Calculated properties

r2SCAN+rVV10 predicts that Pr2USe5 (space group Pnma) has a C11 of 93.7 GPa, a C12 of 52.4 GPa, a C13 of 40.3 GPa, a C22 of 130 GPa, a C23 of 48.0 GPa and a C33 of 115 GPa.
r2SCAN meta-GGA predicts that K3NaV2O7 (space group C2/m) has a C11 of 81.8 GPa, a C12 of 22.7 GPa, a C13 of 31.2 GPa, a C22 of 85.0 GPa, a C23 of 16.6 GPa and a C33 of 60.3 GPa.
r2SCAN meta-GGA gives Sc3Zn3Al (space group Imm2) a C11 of 110 GPa, a C12 of 52.5 GPa, a C13 of 49.5 GPa, a C22 of 172 GPa, a C23 of 44.6 GPa and a C33 of 166 GPa.
r2SCAN+rVV10 predicts that Pd2CrSe6 (space group C2/m) (remark: elastically unstable) has a C44 of 25.4 GPa, a C55 of 11.4 GPa, a C66 of -4.9 GPa, a C15 of 1.4 GPa, a C25 of -20.6 GPa and a C35 of -10.8 GPa.
r2SCAN meta-GGA predicts that CaP2 (space group P2_1/c) has a C11 of 77.9 GPa, a C12 of 19.5 GPa, a C13 of 21.8 GPa, a C22 of 74.9 GPa, a C23 of 18.7 GPa and a C33 of 74.3 GPa.
r2SCAN meta-GGA gives In2Nb3Cl9 (space group C2/m) a C46 of -0.6 GPa.
r2SCAN+U predicts that InVO(PO4) (space group P-1) has a C24 of 10.4 GPa, a C25 of 0.2 GPa, a C26 of -11.4 GPa, a C34 of 22.5 GPa, a C35 of 1.5 GPa and a C36 of 12.9 GPa.
r2SCAN meta-GGA predicts that Ba3LaO4 (space group C2/m) has a C46 of -3.0 GPa.
r2SCAN+rVV10 gives zinc phosphorus triselenide (space group R-3) a C15 of -0.1 GPa.
r2SCAN+rVV10 gives Ag2HgSiTe2Se2 (space group C2) a C44 of 12.2 GPa, a C55 of 11.3 GPa, a C66 of 17.5 GPa, a C15 of -5.7 GPa, a C25 of 0.6 GPa and a C35 of 5.9 GPa.
r2SCAN meta-GGA gives HfNiGa2 (space group I4mm) a C11 of 235 GPa, a C12 of 101 GPa, a C13 of 107 GPa, a C33 of 246 GPa, a C44 of 102 GPa and a C66 of 83.7 GPa.
r2SCAN+U gives RbW3Cl9 (space group P-3) a C15 of -2.2 GPa.